Computed values

formula	symmetry	case	theory	remark	highest-frequency Γ mode without LO–TO splitting [1/cm]
TaIr5	Cmmm	+1.5% biaxial strain in the (001) plane	r²SCAN	without LO-TO splitting	198